First-principles data

## α-Al2O3 (R-3c, No. 167), N interstitial (N(i)), charge +1, spin 1, about C1 symmetry, nucleus: O with 1 N at 1.26 Å and 2 Al at 1.86 to 2.16 Å, 1.26 Å from the atom with the most spin
r2SCAN on HSE06 geometries results
remark: a lower, rearranged state exists; the ground state is unsure
C_Q(¹⁷O): -6.62 MHz
net spin within the atom's Voronoi cell: 0.542 electrons

## HfCl4 adsorbed on α-cristobalite SiO2(101) with 4.9 Cl per nm², associative (non-dissociative) adsorption at 0.61 nm⁻²
rev-vdW-DF2//r2SCAN+rVV10 results
remark: not checked against measurements
binding energy to the surface (negative if bound): -0.29 eV

## F on O's site in amorphous InGaZnO4 of low density (5.24 g/cm³), Fermi level at the conduction band minimum, against ½F2 and ½O2
r2SCAN meta-GGA results
remark: a learned potential made the glass; not checked against measurements
standard deviation of the defect formation energy across sites (q = +1): 0.29 eV

## TiSi2 (Fddd), free-standing 0.21 nm thick (001) film, with a the shortest axis and c the longest, 1 atomic layer, 300 K, current along [1-10]
PBEsol on rescaled r2SCAN geometries results
remark: not checked against measurements
ballistic electrical conductance per unit width with a rigid -0.2 eV shift of the Fermi level: 4.36 G₀/nm
ballistic electrical conductance per unit width with a rigid -0.1 eV shift of the Fermi level: 4.16 G₀/nm
ballistic electrical conductance per unit width with a rigid +0.1 eV shift of the Fermi level: 3.39 G₀/nm
ballistic electrical conductance per unit width with a rigid +0.2 eV shift of the Fermi level: 3.40 G₀/nm

## two-atom system of uncharged Mg and Br in free space, lowest electronic state located, positive if the negative end points away from Br
scalar-relativistic r2SCAN results
dipole moment with the atoms 1.2 Å apart: 0.82 D
dipole moment with the atoms 1.3 Å apart: 0.35 D
dipole moment with the atoms 1.4 Å apart: -0.01 D
dipole moment with the atoms 1.5 Å apart: -0.27 D
dipole moment with the atoms 1.6 Å apart: -0.51 D
dipole moment with the atoms 1.8 Å apart: -1.05 D

## reaction Ti(CH3)Cp2* → Ti(CH3)(Cp)* + (Cp)* on Al-terminated Al3Ti(110)
rev-vdW-DF2 results
remark: this method puts whole depositions too far uphill
ΔE_rxn (species adsorbed separately): -0.10 eV

## TiN(111), with a full layer of O in the places of the next N, and H on one O in three, I atom (bonded to Hf; accepting an H bond from O; one of 4 alike) of intact adsorbed HfI4, coverage 1.08 per nm²
r2SCAN ΔSCF on r2SCAN+rVV10 geometries results
remark: its lab check passed, but had no case like this; an idealized termination
I 3d5/2 core-level binding energy relative to E_F (calibrated against one experimental peak): 619.39 eV

## the reaction Ru(C2H5)Cp(CO)2* + O* → Ru(CH3CH)Cp(CO)2* + OH* on Ru(10-15)
optB88-vdW//rev-vdW-DF2 results
remark: this method puts whole depositions too far uphill
ΔE_rxn (species adsorbed separately): -0.09 eV

## monoclinic Ga2O3, N-for-O substitution complexed with a H interstitial (N(O)–H(i)), charge 0, on the O site with 3 Ga at 1.84 to 1.94 Å, atom: Ga with 3 O at 1.83 to 1.89 Å and 1 N at 1.88 Å, 1.9 Å from the defect
r2SCAN meta-GGA results
ground-state partial charge on gallium from Bader analysis: 1.84 e
change in Ga Bader charge relative to the perfect crystal: -0.07 e

## hexagonal wurtzite AlN having Zn on 6.25% of its cation sites and compensating vacancies on 2.08% of its N sites, cell and ions relaxed to zero stress, single Al45Zn3N47 SQS cell
DFT (PBEsol) results
open-circuit LA velocity along c, v_L^D: 10.22 km s⁻¹

## an isolated pair of neutral He and Ne atoms, lowest electronic state found, positive if the Ne end is positive
scalar-relativistic r2SCAN results
dipole moment with the atoms 0.25 Å apart: 3.43 D
dipole moment with the atoms 0.3 Å apart: 3.48 D
dipole moment with the atoms 0.35 Å apart: 3.45 D
dipole moment with the atoms 0.4 Å apart: 3.40 D
dipole moment with the atoms 0.45 Å apart: 3.36 D
dipole moment with the atoms 0.5 Å apart: 3.33 D

## MeSH adsorbed on bare Mo(110), associative (non-dissociative) adsorption at 0.89 nm⁻²
r2SCAN+rVV10 results
remark: at best metastable, as a reacted form is lower in r2SCAN+rVV10
surface preparation energy (distortion to the adsorption geometry): 0.11 eV
adsorbate deformation energy: 0.02 eV
interaction energy between the distorted adsorbate and distorted surface: -1.93 eV
non-local van der Waals contribution to the adsorption energy: -0.32 eV
ΔZPE of adsorption: 0.05 eV
highest harmonic ν̃ of the adsorbate: 3146 cm-1

## stepped Rh(211) with one Rh atom at a depth of 2.2 Å replaced by Cl, Cl moves off-site on relaxation
RPBE on rescaled rev-vdW-DF2 geometries results
remark: the same calculation in rev-vdW-DF2 missed its lab check on pure metals; metastable, as the impurity lies over 1 eV lower away from the site
energy to replace one rhodium atom with chlorine, referred to gaseous HCl less half a molecule of H2 and to solid rhodium: 3.37 eV
impurity segregation energy, E(this site) − E(same site type 4.5 Å deep): -0.60 eV

## fluorinated anatase TiO2(101), with 10.3 F per nm², reaction Ti(CH3)2* + F* + Al(CH3)3(g) → Ti(CH3)3* + AlF(CH3)2(g) at a top Ti atom (originally bonded to 4 O and 2 F), 1.16 nm² cell
rev-vdW-DF2//r2SCAN+rVV10 results
remark: not checked against measurements; a state may be metastable
ligand-uptake reaction energy: 1.56 eV

## O vacancy with 2 N in place of 2 O beside it near the interface of amorphous Al2O3 on bixbyite In2O3(001), in bixbyite In2O3, 0.0 Å from interface 1
HISS results
remark: one site in one model; shallow levels aren't counted; includes a wider rearrangement of the stack
net charge of the most stable defect state at E_F − E_V = 0 in bixbyite In2O3: 4 e
charge state of lowest formation energy with E_F at the CBM of In2O3 in the bixbyite structure: 3 e

## Ga adatom on a free-standing 1H-WS2 monolayer containing a single top-layer S vacancy
HSE06+rVV10 on r2SCAN+rVV10 geometries results
remark: the same calculation in r2SCAN+rVV10 missed its lab check
−ΔE_ads at the most stable site, relative to the free atom: 2.45 eV
E_TS − E_free atom for penetration through the sheet: 3.30 eV
energy change from an adatom on the pristine sheet to the most stable site: -1.45 eV
energy change from an adatom on the pristine sheet to the transition state for crossing the sheet: 4.30 eV

## wurtzite Al0.67Sc0.33N doped with 16.7% B on the cation sites, (0001) film, +3% biaxial strain, one Al24Sc16B8N48 SQS
DFT-LDA results
remark: not checked against measurements
static dielectric constant perpendicular to c at fixed strain: 11.97
low-frequency dielectric constant for E ∥ c, clamped cell: 20.31

## 3C-SiC (F-43m) with Ge on 0.926% of the C sites (4.5×10²⁰ cm⁻³), periodic array of neutral dopants, at the undoped r2SCAN lattice, no spin-orbit coupling
LAK on r2SCAN geometries results
remark: not checked against measurements
CBM shift upon doping, with host-core alignment: -0.014 eV
unfolded spectral weight of the conduction band minimum: 99 %
projection of the CBM state onto Ge: 0.8 %

## HfO2(-111) (monoclinic, hydroxylated, 2.3 terminal OH nm⁻² + 2.3 bridging OH nm⁻²), surface Hf atom (bonded to 6 O; 1.9 Å below the surface's top heavy atom; one of 6 alike)
r2SCAN ΔSCF on r2SCAN+rVV10 geometries results
remark: its lab check passed, but had no case like this; less sure for a transition metal in a compound
Hf 4f7/2 core-level shift with respect to the substrate line: 0.19 eV
initial-state Hf 4f7/2 chemical shift referenced to the substrate signal: 0.09 eV
final-state contribution to the Hf 4f7/2 core-level shift relative to the substrate peak: 0.10 eV

## t-phase (P42/nmc) Hf0.5Zr0.5O2 with La dopants on 6.25% of cation sites and both compensating (1.56%) and uncompensated (3.12%) vacancies on the O sublattice, cell and ions relaxed to zero stress, single Hf15Zr15La2O61 SQS cell
r2SCAN+rVV10 results
remark: not checked against measurements; the tetragonal cell is distorted, and is tetragonal only on average
mean optical dielectric constant: 5.29

## gaseous Mo(NMe2)5
PBE0-D3(BJ) results
shortest Mo-N distance, centre to ligand: 1.948 Å
largest Mo-N separation between central Mo and a ligand N: 2.004 Å
IAO partial charge of the central Mo atom: 1.41 e
Bader charge of the central Mo atom: 2.23 e

## 3C-SiC, As-for-C substitution (AsC), charge state +1
r2SCAN + T-matrix results
remark: not checked against measurements; the defect's scattering is probably a little low; a weak resonance can come from the cell's size
phonon frequency at the scattering resonance: 5.4 THz

## loss of one H atom from adsorbed SiHCl2 to the W(110) surface, leaving SiCl2* and H*
harmonic transition-state theory on rev-vdW-DF2 results
remark: this method missed its lab check on barriers; further bonds break past the saddle
200 °C forward rate constant, log10(k/s⁻¹): 12.7
300 °C forward rate constant, log10(k/s⁻¹): 12.8
400 °C forward rate constant, log10(k/s⁻¹): 13.0
log10 of the reverse rate constant in s⁻¹ at 300 °C, per site at unit coverages: 10.9

## uncovered (100) face of Si0.5Ge0.5, reconstructed into asymmetric dimers with primitive (2×2) periodicity, surface Si atom (bonded to 2 Si and Ge, and to I of the adsorbate; 0.6 Å below the adsorbate-free surface's top heavy atom) beside reacted SiH2I2 (split into H2ISi (on Ge and Si) and I (on Si)), at a coverage of 0.82/nm²
HSE06 ΔSCF on r2SCAN+rVV10 geometries results
remark: its lab check passed, but had no case like this; one random arrangement of the alloy; other products may be lower
Si 2p3/2 XPS binding energy referred to the vacuum level of the surface before adsorption and calibrated to a single measured peak: 104.92 eV
Si 2p3/2 core-level shift with respect to the substrate line: 0.70 eV